When CaAg2As2 [P-3m1, no. 164] is calculated with BEEF-vdW, the volume is 23.3 Å³ per atom.
We ran DFT-PBEsol on CoNi3Al8 [Pm-3m, no. 221] and found that its bulk modulus is 122 GPa.
We ran DFT-PBEsol on ordered SrCd2Al0.5In0.5Si [C2, no. 5] (under 1 GPa) and found that its volume is 22.7 Å³ per atom.
When MgIn2SnN4 [I-42m, no. 121] is calculated with DFT-HSE06, the unit-cell edge length a is 4.909 Å, the c is 9.733 Å, the ρ_calc is 6.071 g/cc and the mean nearest-neighbor separation is 2.094 Å.
When Cs5H3F2 [C2/m, no. 12] ((001)-plane biaxial strain: -2.4%) is calculated with DFT-HSE06, the theoretical band gap is 3.88 eV.
We ran DFT-r2SCAN on ordered RhAsSe0.5S0.5 [Pm, no. 6] and found that its volume is 17.6 Å³ per atom.
When EuGe2-type BaSi2 (under biaxial strain of -2.25% in the (11-20) plane, other dimensions fixed) is calculated with DFT-PBEsol (remark: doubtful), the product of resistivity and electron mean free path, averaged over directions is 18.84 10⁻¹⁶ Ω m².
We ran PET-OMAD-S+D3(BJ) (machine-learned potential) on Zn2Be3Te5 [I-4m2, no. 119] (remark: without LO-TO splitting) and found that its highest-frequency Γ mode without LO–TO splitting is 519 1/cm.
We ran PET-MAD-S 1.6 (machine-learned potential) on CsRbGeBr4 [I4mm, no. 107] and found that its formation energy from the elements is -1.55 eV atom⁻¹.
When HfZn2Ge [P4/mmm] is calculated with DFT-HSE06, the theoretical band gap is 0.00 eV.
We ran DFT-PBEsol on InAuCu2Sn8 [I4/mmm] (remark: without LO-TO splitting) and found that its highest-frequency Γ mode without LO–TO splitting is 153 1/cm.
We ran LAK on LaIr2Al3 [P6/mmm, no. 191] and found that its formation energy from the elements is -0.88 eV atom⁻¹.
When Sr2AgAuNi2Si4 [C222, no. 21] is calculated with DFT (LDA) (remark: doubtful: it includes the strain energy of another functional's geometry), the formation energy from the elements is -0.47 eV atom⁻¹.
When CdAu2Al [Cm, no. 8] is calculated with vdW-DF3-opt1 (remark: doubtful: it includes the strain energy of another functional's geometry), the formation energy from the elements is -0.21 eV atom⁻¹.
When Hg7Sn [Fm-3m] is calculated with GAM (remark: without LO-TO splitting), the highest-frequency Γ mode without LO–TO splitting is 59 1/cm.
We ran DFT-r2SCAN on BTaO4 [F-43m, no. 216] and found that its electron effective mass m* is 0.66 mₑ.
When AgAlSiO4 [I-4, no. 82] is calculated with PET-MAD-S 1.6+D3(BJ) (machine-learned potential) (remark: without LO-TO splitting), the highest-frequency Γ mode without LO–TO splitting is 954 1/cm.
When FeCo2AlC [P4/mmm, no. 123] (under biaxial strain of +2% in the (100) plane, other dimensions fixed) is calculated with DFT-HSE06 (remark: doubtful: the reference from which the result counts may be unsound), the E_strain is -24.31 meV per atom and the average in-plane normal stress (+ tensile, − compressive) is 5.095 GPa.
When CdBi2HfO6 [R3, no. 146] is calculated with r2SCAN-L (remark: doubtful), the directionally averaged hole effective mass (harmonic mean) is 2.010 mₑ.
When POF [P2_1, no. 4] is calculated with HSE06+D3(BJ), the volume is 16.1 Å³ per atom.
When Ca3SrNb2O9 [P-3m1] is calculated with AM05, the electron effective mass m* is 0.88 mₑ.
When ordered Cd0.5Hg0.5MnTe2 [P3m1, no. 156] (at the lattice parameters of CdHgZn2Te4) is calculated with DFT-r2SCAN, the wavenumber of the lowest-lying optical phonon at the Brillouin zone centre (negative if imaginary) is 16.01 1/cm.
We ran DFT-r2SCAN on ordered HgS0.4Se0.2Te0.4 [R3m, no. 160] and found that its formation energy from the elements is -0.19 eV atom⁻¹.
When HfSiS4 [I4_1/amd, no. 141] is calculated with HSE03, the theoretical band gap is 2.44 eV.